Simulation summary

Cs2I4O11 (P21/c), Ba on Cs's site, site 4e at 0.12 0.25 0.06, in equilibrium with the phases into which the crystal would decompose
functional: r2SCAN with HSE06 band edges
defect formation enthalpy with the Fermi energy at midgap: 1.55 eV